r²SCAN predicts that the (001) facet of Sn2GeSi (No. 11) (14.0 Å thick hydrogen-passivated film) has a calculated direct band gap of 0.599 eV.

PBEsol gives the (100) facet of In5PAs2Sb2 (No. 44) (6.6 Å thick film) a calculated direct band gap of 0.476 eV.

HSE06 gives the (100) facet of CaMgTaN3 (No. 11) (11.5 Å thick film) a calculated direct band gap of 1.262 eV.

HSE06 gives the (100) facet of Ga2BAs3 (No. 119) (7.5 Å thick film) a calculated direct band gap of 1.381 eV.

PBEsol gives the (100) facet of YCuOSe (No. 129) (9.6 Å thick film) a calculated direct band gap of 0.955 eV. In experiments on bulk YCuOSe (tetragonal, P4/nmm), the optical gap is 2.58 eV (powder, direct, diffuse reflection).

HISS predicts that Hf3SnS8 (No. 10) has a calculated direct band gap of 2.484 eV and a directional harmonic mean hole mass ⟨1/mh*⟩⁻¹ of 0.979 m₀.

WC predicts that the (001) surface of Ge2Si (C2) (12.1 Å film, hydrogen-capped) has a calculated direct band gap of 1.410 eV.

PBEsol gives the (110) facet of Pb7S5Se2 (No. 2) (8.2 Å thick film) a calculated direct band gap of 1.039 eV.

N12-SX predicts that the (110) facet of CdPo (cadmium polonide) (No. 216) (9.5 Å thick film) has a calculated direct band gap of 1.354 eV.

HSE06 predicts that CoAsTe (No. 198) has a calculated direct band gap of 1.199 eV.

HSE06 gives a (001) slab of IrBiO4 (ca. 7 Å thick, in the ordered crystal's own setting, outermost Bi sites occupied by As) a calculated direct band gap of 0.357 eV.

N12-SX gives CsLiCdTe2 (No. 119) a calculated direct band gap of 2.370 eV.